First-principles data

[r2SCAN+rVV10] clean (110) surface of InP following HF adsorption to a coverage of 8.2 molecules/nm², 1.47 nm² cell (remark: a rebuilt layer, which a real surface needn't reach): mean Bader charge of lifted surface P bonded to 2 H from the added atoms, before modification = -0.82 e, ⟨q_Bader⟩ after modification, lifted surface P bonded to 2 added H = 0.77 e, mean interatomic distance r(P–In) in the unmodified structure for back bonds that remain intact when surface P binds 2 added H and is lifted = 2.509 Å, mean d(P–In) of intact back bonds after modification (lifted surface P bearing 2 added H) = 2.489 Å
[rev-vdW-DF2//r2SCAN+rVV10] non-crystalline TiO₂ with 4.1 surface OH groups per square nanometer, reaction MoCl5 → MoCl4* + Cl* at a full inhibitor layer of acetylacetone (enol) (bound by Hacac + OH* → C5H7O2* + H2O; 2.0 per nm²), 1.46 nm² cell (remark: not checked against measurements; from a constrained structure, not a true saddle; one patch of a glass that a learned potential made; the top may be a constrained point on the way into the layer): ΔE‡ relative to the separated reactants = -0.62 eV, transition-state destabilization by the inhibitor (positive if raised), inhibited minus uninhibited surface at their respective best sites = 0.49 eV
[scalar-relativistic r2SCAN] helium–chromium neutral-atom pair in isolation, lowest electronic state found, head-on collision, by centre-of-mass energy (remark: not checked against measurements): distance of closest approach at 1 eV = 1.640 Å, distance of closest approach at 3 eV = 1.345 Å, distance of closest approach at 10 eV = 1.057 Å, distance of closest approach at 30 eV = 0.805 Å, distance of closest approach at 100 eV = 0.545 Å, distance of closest approach at 300 eV = 0.3664 Å
[rev-vdW-DF2] hydroxylated monoclinic HfO2(-111), with 2.3 terminal OH and 2.3 bridging OH per nm², band of the O-H stretch of hydrogen-bonded OH bonded to two Hf (one mode per cell) at the reacting site before the step O-H* + O-HfCl3* → (O)2HfCl2* + HCl (earlier: HfCl4 binds at O-H and loses Cl as HCl), 1.3 nm² cell (remark: such values missed their lab check in r2SCAN+rVV10): ν̃_harm = 2891 cm⁻¹
[r2SCAN+rVV10 on rev-vdW-DF2 geometries] clean cobalt (0001) surface, ordered monolayer of the thiol C4H10S (R-SH → RS* + ½ H2, R = butyl), 4.76 molecules per nm², 1 per cell (remark: this kind of calculation missed its lab check; such changes were mostly too negative): work function change upon coating = -1.97 eV
[HSE06 on r2SCAN geometries] amorphous Ga₂O₃, O atom (bonded to 3 Ga; 2.67 Å from the defect) at an O vacancy holding one H (charge -1; as H on metal; the missing O was bonded to 4 Ga; nearest metals Ga at 1.2 Å, Ga at 1.5 Å, Ga at 3.2 Å, Ga at 3.4 Å and Ga at 3.4 Å) (remark: such values missed their lab check; a learned potential made the glass; metals trap two of the electrons, and in HSE06 such forms are almost never as stable as charge +1): ¹⁷O quadrupole coupling C_Q (eQV_zz/h) = 7.58 MHz
[DFT-r2SCAN] Ir [Fm3̄m], unsupported Ø 0.43 nm nanowire with [100] axial orientation, made, 4 atoms per repeat (remark: magnetic here, unlike the bulk, perhaps spuriously; another spin state competes; a lower magnetic state may have been missed): DOS at EF = 0.795 states/(eV atom)
[r2SCAN ΔSCF on r2SCAN+rVV10 geometries] non-crystalline InGaZnO₄ carrying 6.9 OH per nm² of surface, Al atom (in C3H8AlO2; bonded to 2 O, and to 2 O of the surface) of the adsorbed product of the step O-AlMe(OiPr)* + H2O → O-Al(OH)(OiPr)* + CH4 (earlier: AlMe2(OiPr) monomer binds at O-H and loses Me as CH4), coverage 0.86 per nm² (remark: its lab check passed, but had no case like this; one small patch, and a learned potential made the glass; the surface is metastable, as it has a lower form; its calibration, in a metal, may not carry over; the product may have lower forms): Al 2p3/2 core ionization energy (relative to the vacuum level of the surface with no adsorbate, calibrated using one experimental peak) = 78.62 eV
[DFT-PBEsol] isolated Cu adatom on 2 ML of pseudomorphic Ir on Ru(0001) (remark: not checked against measurements; the added element's arrangement is assumed): adatom migration barrier for hopping in the most favourable direction = 0.157 eV
[DFT-r2SCAN] amorphous In-Ga-Zn oxide (In:Ga:Zn = 3:1:1), O atom (bonded to 3 In; to 4 In without the defect; 1.91 Å from the defect) at interstitial H (charge -1; as a hydroxyl; nearest metals In at 2.5 Å, Zn at 2.7 Å, In at 2.7 Å, In at 2.8 Å and Zn at 3.1 Å) (remark: not checked against measurements; a learned potential made the glass; it may ionize in a larger cell; metals trap two of the electrons, and in HSE06 such forms are almost never as stable as charge +1; without the cell's charged background, about 0.2 eV higher per unit of positive charge; with the core hole its sign may differ): initial-state O 1s core-level shift (CLS) from the mean O binding energy in the defect-free film = -0.11 eV, defect-induced initial-state shift in the O 1s binding energy of the same atom = -0.38 eV
[HSE06 (relaxed in HSE06)] an O vacancy holding one H in amorphous Ga-Zn oxide (Ga:Zn = 2:1) (remark: a learned potential made the glass; not checked against measurements; the RPA puts such levels lower in energy; some of its traps are shallow in r2SCAN, and may ionise in a larger cell): standard deviation of the (+1/-1) charge transition level over sites = 0.27 eV, site-to-site variation (standard deviation) of the +1/-1 level, after any energetically favorable hop at each charge = 0.25 eV
[PBE0-D3(BJ)/SMD//B3LYP-D4] aqueous cleavage of the Si-C bond of SiF-CH2 at a corner of the cage Si4(CH2)6, whose other corners bear H (a cluster model of SiC) by acid hydrolysis with H3O⁺, 3 further explicit waters, etchant at 1 mol/L, direct path with no adduct (remark: this method missed its lab check; probably too high, as the hydronium must stay beside the bond): effective activation Gibbs energy at 25 °C (maximum rise above the lowest preceding minimum, reactants included) = 187.9 kJ/mol, log10 of the reaction rate per bond in 1/s from the Eyring equation at 25 °C with 1 M etchant = -20.1
[transition-state theory on RPBE with PBEsol's prefactor] Rh/Rh(111), single adatom at a B-type step with alternating Rh and Mg edge atoms (remark: the same calculation in r2SCAN+rVV10 missed its lab check on barriers; the adatom is metastable, as it's lower once it enters or rearranges the surface; the added element's arrangement is assumed): ledge-diffusion hop rate per path along the step bottom at 25 °C = 1.9 s⁻¹, ledge-diffusion hop rate per path along the step bottom at 100 °C = 510 s⁻¹, ledge-diffusion hop rate per path along the step bottom at 250 °C = 300000 s⁻¹, ledge-diffusion hop rate per path along the step bottom at 400 °C = 1e+07 s⁻¹
[RPBE//r2SCAN+rVV10] bare TiN(100), reaction AlMe2(OiPr) → C5H12AlO* + H* (by C-H scission, with the H going to the surface's N; AlMe2(OiPr) = isopropoxodimethylaluminium), 1.16 nm² cell (remark: r2SCAN+rVV10 missed its lab check on barriers): barrier height measured from the adsorbed state = 1.63 eV, ΔE‡ relative to the separated reactants = 0.90 eV
[r2SCAN+rVV10] single Ni adatom on free-standing pristine monolayer 1H-WSe₂ under 4% biaxial tensile strain, where it lands (remark: this method missed its lab check): d⊥ from the sheet mid-plane = 0.81 Å
[ωB97M(2) with measured sublimation enthalpies and rev-vdW-DF2's formation energy of the solid] reaction Ta(CH3O)5(g) + 2 SiHCl3(g) → TaSi2(s) + 5 CO(g) + 11/2 H2(g) + 6 HCl(g) (remark: the same calculation in ωB97M-V missed its lab check): ΔH_rxn(298 K) = 11.96 eV
[dielectric-dependent range-separated hybrid r2SCAN] intralayer S interstitial in freestanding monolayer 2H-MoS₂ under 2% biaxial compressive strain (remark: the same atoms are lower as another defect; such values missed their lab check): trap level Et − Ev (0/1-) = 2.39 eV, trap depth Ec − Et (0/1-) = 0.63 eV, position of the 0/-1 defect transition level relative to E_vac = -4.19 eV
[ωB97M-V/SMD//B3LYP-D4] hydrolysis of the Si–Br bond in SiH(SiH₃)₂–Br (a cluster model of halogen-etched silicon) in aqueous solution, 3 further explicit waters, in pure water, associative path (remark: this method missed its lab check; the change with temperature is unreliable; rough, as its top isn't a saddle): effective activation Gibbs energy at 80 °C (maximum rise above the lowest preceding minimum, reactants included) = 30.6 kJ/mol, log10 of the reaction rate per bond in 1/s from the Eyring equation for pure water at 80 °C = 8.3, effective activation Gibbs energy at 160 °C (maximum rise above the lowest preceding minimum, reactants included) = 41.9 kJ/mol, log10 of the reaction rate per bond in 1/s from the Eyring equation for pure water at 160 °C = 7.9
[HSE06 (relaxed in HSE06)] Cl_O defect in a-In-Zn-O (In/Zn = 2/1), at an O site originally bonded to Zn at 1.96 Å, Zn at 2.04 Å, In at 2.13 Å, In at 2.20 Å (remark: a learned potential made the glass; not checked against measurements; one site in one model): reaction energy ΔE for V_O (charge 0) + ½Cl₂ → filled site (charge +1) with EF at the conduction band minimum (negative if favourable) = -1.80 eV
[DFT-HSE06] an N vacancy near the interface of SiO2 on the polar faces of GaN, 3.9 Å into the GaN from interface 1, the Ga face, (0001), of GaN against SiO2, at a site bonded to 4 Ga (remark: one site in one model; not converged with the cell's size; this method missed its lab check): ε(+3/+1) − E_VBM, GaN = 0.52 eV, E_CBM(GaN) − ε(+3/+1) = 2.69 eV, E(+3/+1) − EV, with EV of amorphous SiO₂ = 1.54 eV, trap level (+3/+1) below EC of a-SiO₂ = 5.93 eV
[DFT-r2SCAN] C at the coincidence-site interface joining Rh(111) to TiN(001), most stable site, one solute atom per 1.00 nm², matched at 16:11 surface cells, rotated by 4.3°, TiN strained by 2.4% and -0.8% (remark: an idealized interface, with no sites tried inside the TiN): nearest N neighbor distance of the C solute = 1.35 Å, C solute charge from Bader analysis = 0.02 e, Voronoi polyhedral volume of the C solute atom = 8.2 Å³
[ωB97M-V//ωB97X-D3(BJ)] gas-phase reaction Ru(C2H5)Cp(CO)2 + cyclo[OSiH2OSiH2OSiH2] → Ru(OSiH2OSiH2OSiH2CH2CH3)Cp(CO)2, second reactant: a molecular model of a siloxane ring of three Si; surface modeled: silica (remark: not checked against measurements): heat of reaction ΔH at 298 K = 65.1 kJ/mol, Gibbs free energy of reaction at 100 °C and 1 bar = 125.1 kJ/mol, Gibbs free energy of reaction at 200 °C and 1 bar = 142.6 kJ/mol, Gibbs free energy of reaction at 300 °C and 1 bar = 160.0 kJ/mol, Gibbs free energy of reaction at 400 °C and 1 bar = 177.5 kJ/mol
[harmonic transition-state theory on rev-vdW-DF2] the reaction Co(CO)3(NO)* → Co(CO)3* + NO* on Si-terminated CoSi2(111) precovered with 16.1 Si per nm², 1.12 nm² cell (remark: this method missed its lab check on clean surfaces' barriers): log₁₀ of the forward rate constant kf (s⁻¹) at 200 °C = 2.9, log₁₀ of the forward rate constant kf (s⁻¹) at 300 °C = 4.7, log₁₀ of the forward rate constant kf (s⁻¹) at 400 °C = 6.0, log10 kb (s⁻¹ per site, unit coverages) at 300 °C = 8.0, log10 of the reactive uptake coefficient per gas-surface collision at T = 300 °C = -7.2
[ωB97M-V//ωB97X-D3(BJ)] gaseous CH2NCH2 (remark: not checked against measurements): adiabatic ionization energy = 6.80 eV
[DFT-r2SCAN] AlN (wurtzite), La content 16.7% of cation sites, (0001) film at +2% biaxial strain, one quasi-random Al40La8N48 cell, uniform polarization reversal through the layered hexagonal structure (remark: the same calculation in r2SCAN+rVV10 missed its lab check; real films switch at far lower fields): homogeneous-switching coercive field from the path's steepest slope, forward = 30.9 MV/cm, backward-switching intrinsic Ec, from the steepest gradient of the energy–polarization path = 28.4 MV/cm
[ωB97M-V//ωB97X-D3(BJ)] gaseous SiH(NMe2)2⁺, cation of: bis(dimethylamido)hydridosilicon: ground-state multiplicity = 1
[RPBE//rev-vdW-DF2] HN(CH₃)₂ adsorbate on the Si/Ti-terminated Ti₅Si₃(0001) facet (remark: the same calculation in rev-vdW-DF2 missed its lab check; the program warned about an electronic state): adsorption energy E_ads (negative = bound) = -0.68 eV, energy of formation from CH₄(g), NH₃(g) and H₂(g) = 1.51 eV
[CCSD(T)//ωB97X-D3(BJ)] the gas-phase dissociative electron attachment e⁻ + TeCl(NH2) → TeCl + NH2⁻ (remark: not checked against measurements): thermodynamic threshold (T = 0 K) = 1.63 eV
[LAK on r2SCAN geometries] a-In–Ga–Zn–O with cation ratio In:Ga:Zn = 4:2:3, O atom (neighbours In at 2.19 Å (which has 5 O), In at 2.20 Å (5 O), In at 2.27 Å (5 O), In at 2.35 Å (5 O); 2.73 Å from the defect) at an O vacancy holding one H (charge +1; as H on metal; the missing O was bonded to 1 In, 1 Ga and 1 Zn; nearest metals Ga at 2.0 Å, Zn at 2.0 Å, In at 2.2 Å, In at 3.2 Å and In at 3.3 Å) (remark: such values missed their lab check; a learned potential made the glass; includes a lasting rearrangement of the glass): ¹⁷O quadrupole coupling C_Q (eQV_zz/h) = 2.40 MHz, EFG asymmetry parameter η = 0.64
[r2SCAN with spin–orbit coupling] L21 InZrAu₂, r2SCAN structure: ⟨vF⟩ = 8.34 ×10⁵ m/s
[B3LYP-D4/C-PCM] nucleophilic cleavage of the Si–O bond of Si(OH)₃–OAl(OH)₂(H₂O), a molecular model of aluminum silicate, by the F⁻ ion in water, 3 further explicit waters, etchant at 1 mol/L, associative path (remark: this method missed its lab check; the metal has fewer neighbors than in many solids, so may react far more easily than its film; the metal may hold too few waters; forms with a further bridge, which can be much lower, were left out): Gibbs free energy rise ΔG (25 °C, between the two barrier-defining points of ωB97M-V) = 83.5 kJ/mol
[r2SCAN+rVV10] H-terminated Si(001)-(2×1) under +3.0% in-plane strain, neutral Sn atom on Si's site, 2.51 nm² cell (remark: this method missed its lab check): ΔE(9→6), negative when favorable = -0.01 eV